At the LAK level, N replacing O in the Ti$_{3}$AlC(001) / a-HfO$_{2}$ / Ti$_{3}$AlC(001) stack (3-fold Hf-coordinated site in a-HfO$_{2}$, 8.8 Å from the electrode's outermost plane at interface 1, 7.2×10¹³ cm⁻²) (remark: one site in one model) shows a charge state at the electrode Fermi level of -1 e, a defect-induced gain in Bader electrons of the electrode of -0.17 and a net Bader charge of the N atom of -1.82 e.
According to r2SCAN meta-GGA, interstitial oxygen in an a-HfO$_{2}$ stack contacted on both sides by TiN(001) electrodes (6.3 Å from the electrode's outer plane at interface 1, in the amorphous HfO$_{2}$, 8.6×10¹³ per cm²) (remark: one site in one model) has a charge state at the electrode Fermi level of -2 e, a defect-induced gain in Bader electrons of the electrode of -0.86, a net Bader charge of the O atom of -1.32 e and a minimum bond length at the O atom (O–Hf bond) of 1.99 angstrom.